Ag<sub>2</sub>NaPoF (P4/mmm, No. 123) / PET-MAD-S 1.6 (machine-learned potential) (remark: doubtful: the cell and its end members may not have kept one structure) / energy of mixing ΔE<sub>mix</sub> (reference states: Na<sub>3</sub>PoF and Ag<sub>3</sub>PoF, both in space group Pm-3m): -30.81 meV atom⁻¹